Computed values

## monoclinic V2MnO6
r2SCAN+U results
electrons per atom (filled shells, Mn 3d): 5.1
band centre from the valence band top (filled shells, Mn 3d): -2.89 eV
electrons per atom (filled shells, V 3d): 2.9
band centre from the valence band top (filled shells, V 3d): -4.76 eV
electrons per atom (filled shells, O 2p): 4.8
band centre from the valence band top (filled shells, O 2p): -3.93 eV

## AuV6Sb in Pm-3
r2SCAN meta-GGA results
electrons per atom (filled shells, V 3d): 4.0
band centre from the Fermi level (filled shells, V 3d): -1.53 eV
electrons per atom (filled shells, Au 5d): 9.4
band centre from the Fermi level (filled shells, Au 5d): -5.65 eV
electrons per atom (filled shells, Sb 5s): 1.5
band centre from the Fermi level (filled shells, Sb 5s): -11.10 eV

## Zn2CdNaF7 in Imma
r2SCAN meta-GGA results
electrons per atom (filled shells, Cd 4d): 10
band centre from the valence band top (filled shells, Cd 4d): -6.24 eV
electrons per atom (filled shells, Zn 3d): 10
band centre from the valence band top (filled shells, Zn 3d): -3.19 eV
electrons per atom (filled shells, F 2p): 5.8
band centre from the valence band top (filled shells, F 2p): -3.10 eV

## MgZr5Sb3 in P63/mcm
r2SCAN meta-GGA results
electrons per atom (filled shells, Zr 4d): 3.4
band centre from the Fermi level (filled shells, Zr 4d): -1.95 eV
electrons per atom (filled shells, Sb 5s): 1.5
band centre from the Fermi level (filled shells, Sb 5s): -10.36 eV
electrons per atom (filled shells, Sb 5p): 3.6
band centre from the Fermi level (filled shells, Sb 5p): -3.81 eV

## CaBiO(PO4) in P-1
r2SCAN meta-GGA results
electrons per atom (filled shells, Bi 6s): 1.7
band centre from the valence band top (filled shells, Bi 6s): -7.92 eV
electrons per atom (filled shells, Bi 6p): 1.4
band centre from the valence band top (filled shells, Bi 6p): -3.53 eV
electrons per atom (filled shells, P 3p): 1.0
band centre from the valence band top (filled shells, P 3p): -5.23 eV

## Nb4C2AsP in P-6m2
r2SCAN meta-GGA results
electrons per atom (filled shells, Nb 4d): 4.1
band centre from the Fermi level (filled shells, Nb 4d): -3.84 eV
electrons per atom (filled shells, C 2p): 3.2
band centre from the Fermi level (filled shells, C 2p): -4.75 eV
electrons per atom (filled shells, As 4s): 1.5
band centre from the Fermi level (filled shells, As 4s): -12.00 eV

## C5H5CuIN3O in C2/c
r2SCAN+rVV10 results
electrons per atom (filled shells, Cu 3d): 9.8
band centre from the valence band top (filled shells, Cu 3d): -1.70 eV
electrons per atom (filled shells, C 2p): 2.3
band centre from the valence band top (filled shells, C 2p): -7.14 eV
electrons per atom (filled shells, O 2p): 4.7
band centre from the valence band top (filled shells, O 2p): -4.70 eV

## Y8GaAl2 in C2/m
r2SCAN meta-GGA results
electrons per atom (filled shells, Al 3p): 2.5
band centre from the Fermi level (filled shells, Al 3p): -1.67 eV

## IrFeSrAs2 in I-4m2
r2SCAN meta-GGA results
electrons per atom (filled shells, As 4p): 4.0
band centre from the Fermi level (filled shells, As 4p): -4.29 eV

## Tl3La2CeS6 in C2/m
r2SCAN+rVV10 results
electrons per atom (filled shells, Ce 5d): 1.7
electrons per atom (filled shells, Ce 4f): 1.2
band centre from the valence band top (filled shells, Ce 4f): -0.28 eV
electrons per atom (filled shells, S 3p): 4.6
band centre from the valence band top (filled shells, S 3p): -3.08 eV

## Ba2GaTe in Cmcm
r2SCAN+rVV10 results
electrons per atom (filled shells, Te 5s): 1.9
band centre from the Fermi level (filled shells, Te 5s): -11.27 eV
electrons per atom (filled shells, Te 5p): 5.4
band centre from the Fermi level (filled shells, Te 5p): -3.00 eV

## CrNiAs in P-62m
r2SCAN meta-GGA results
electrons per atom (filled shells, As 4p): 3.9
band centre from the Fermi level (filled shells, As 4p): -4.87 eV

## Na3ScU2Te6 in C2/m
r2SCAN+rVV10 results
electrons per atom (filled shells, Sc 3d): 1.6
band centre from the valence band top (filled shells, Sc 3d): -2.78 eV
electrons per atom (filled shells, U 6d): 2.1
electrons per atom (filled shells, U 5f): 3.2
band centre from the valence band top (filled shells, U 5f): -0.26 eV
electrons per atom (filled shells, Te 5s): 1.7

## Cu3RbS2 in C2/m
r2SCAN meta-GGA results
electrons per atom (filled shells, Rb 4p): 6.0
band centre from the valence band top (filled shells, Rb 4p): -12.10 eV
electrons per atom (filled shells, Cu 3d): 9.8
band centre from the valence band top (filled shells, Cu 3d): -2.59 eV
electrons per atom (filled shells, S 3p): 5.1
band centre from the valence band top (filled shells, S 3p): -4.19 eV

## AlHf2Sc2 in Cmcm
r2SCAN meta-GGA results
electrons per atom (filled shells, Sc 3d): 1.9
band centre from the Fermi level (filled shells, Sc 3d): -1.05 eV
electrons per atom (filled shells, Hf 5d): 3.1
band centre from the Fermi level (filled shells, Hf 5d): -1.64 eV
electrons per atom (filled shells, Al 3p): 2.5
band centre from the Fermi level (filled shells, Al 3p): -2.40 eV

## ZrPu3K4Se8 in R-3m
r2SCAN+rVV10 results
electrons per atom (filled shells, Se 4p): 4.7
band centre from the Fermi level (filled shells, Se 4p): -3.49 eV

## AlGaSc3 in Cmcm
r2SCAN meta-GGA results
electrons per atom (filled shells, Al 3p): 2.4
band centre from the Fermi level (filled shells, Al 3p): -2.35 eV

## ordered Mg0.25Zn0.75S in Pm
r2SCAN meta-GGA results
electrons per atom (filled shells, Zn 3d): 10
band centre from the valence band top (filled shells, Zn 3d): -5.91 eV
electrons per atom (filled shells, S 3p): 5.3
band centre from the valence band top (filled shells, S 3p): -2.24 eV

## KEuC2O6 in C2/c
r2SCAN meta-GGA results
electrons per atom (filled shells, C 2p): 1.4
band centre from the valence band top (filled shells, C 2p): -6.12 eV
electrons per atom (filled shells, O 2p): 4.7
band centre from the valence band top (filled shells, O 2p): -3.29 eV

## FeCr3Ta4 in Pmmm
r2SCAN meta-GGA results
electrons per atom (filled shells, Ta 5d): 4.0
band centre from the Fermi level (filled shells, Ta 5d): -2.40 eV
electrons per atom (filled shells, Cr 3d): 5.2
band centre from the Fermi level (filled shells, Cr 3d): -1.61 eV
electrons per atom (filled shells, Fe 3d): 6.9
band centre from the Fermi level (filled shells, Fe 3d): -2.05 eV

## AgMg4Sc3 in P4/mmm
r2SCAN meta-GGA results
electrons per atom (filled shells, Sc 3d): 2.1
band centre from the Fermi level (filled shells, Sc 3d): -0.88 eV
electrons per atom (filled shells, Ag 4d): 9.9
band centre from the Fermi level (filled shells, Ag 4d): -5.17 eV

## K2UZrS6 in P21/c
r2SCAN+rVV10 results
electrons per atom (filled shells, K 3p): 6.0
band centre from the valence band top (filled shells, K 3p): -12.82 eV
electrons per atom (filled shells, U 6d): 3.0
electrons per atom (filled shells, U 5f): 2.8
band centre from the valence band top (filled shells, U 5f): -1.59 eV
electrons per atom (filled shells, Zr 4d): 2.6

## LiCl3 in P2_1/m
r2SCAN+rVV10 results
electrons per atom (filled shells, Cl 3p): 5.2
band centre from the valence band top (filled shells, Cl 3p): -2.04 eV

## Sn2AuIrLa in P2_1/m
r2SCAN meta-GGA results
electrons per atom (filled shells, Au 5d): 9.6
band centre from the Fermi level (filled shells, Au 5d): -4.89 eV
electrons per atom (filled shells, Sn 5s): 1.4
band centre from the Fermi level (filled shells, Sn 5s): -7.84 eV
electrons per atom (filled shells, Sn 5p): 2.7
band centre from the Fermi level (filled shells, Sn 5p): -3.20 eV

## GaZn2Au2 in Pmmn
r2SCAN meta-GGA results
electrons per atom (filled shells, Ga 4p): 2.7
band centre from the Fermi level (filled shells, Ga 4p): -3.84 eV

## CaLa2MgNi in P4/mmm
r2SCAN meta-GGA results
electrons per atom (filled shells, La 5d): 2.6
band centre from the Fermi level (filled shells, La 5d): -1.52 eV
electrons per atom (filled shells, La 4f): 0.2
band centre from the Fermi level (filled shells, La 4f): -1.54 eV
electrons per atom (filled shells, Ni 3d): 8.9
band centre from the Fermi level (filled shells, Ni 3d): -2.49 eV

## ordered SrZn2Ga0.5Al1.5 in P-4m2
r2SCAN meta-GGA results
electrons per atom (filled shells, Al 3p): 3.1
band centre from the Fermi level (filled shells, Al 3p): -2.30 eV

## cubic CoSe2
r2SCAN meta-GGA results
electrons per atom (filled shells, Co 3d): 7.8
band centre from the Fermi level (filled shells, Co 3d): -2.02 eV
electrons per atom (filled shells, Se 4p): 4.3
band centre from the Fermi level (filled shells, Se 4p): -4.59 eV

## Cu2NiSnS4 in P1
r2SCAN meta-GGA results
electrons per atom (filled shells, Cu 3d): 9.7
band centre from the Fermi level (filled shells, Cu 3d): -2.29 eV
electrons per atom (filled shells, Ni 3d): 8.5
band centre from the Fermi level (filled shells, Ni 3d): -2.86 eV
electrons per atom (filled shells, Sn 5s): 1.3
band centre from the Fermi level (filled shells, Sn 5s): -9.11 eV

## Bi4Mg3Ba2 in Cmce
r2SCAN+rVV10 results
electrons per atom (filled shells, Ba 5p): 6.0
band centre from the Fermi level (filled shells, Ba 5p): -13.61 eV
electrons per atom (filled shells, Bi 6s): 1.9
band centre from the Fermi level (filled shells, Bi 6s): -10.37 eV
electrons per atom (filled shells, Bi 6p): 4.5
band centre from the Fermi level (filled shells, Bi 6p): -1.89 eV

## Y10Ga3Bi3 in P-62m
r2SCAN meta-GGA results
electrons per atom (filled shells, Bi 6s): 1.6
band centre from the Fermi level (filled shells, Bi 6s): -11.57 eV
electrons per atom (filled shells, Bi 6p): 3.7
band centre from the Fermi level (filled shells, Bi 6p): -3.14 eV

## Cs3AcU2S9 in P-3m1
r2SCAN+rVV10 results
electrons per atom (filled shells, U 5f): 2.8
band centre from the valence band top (filled shells, U 5f): -1.54 eV
electrons per atom (filled shells, S 3p): 4.5
band centre from the valence band top (filled shells, S 3p): -1.85 eV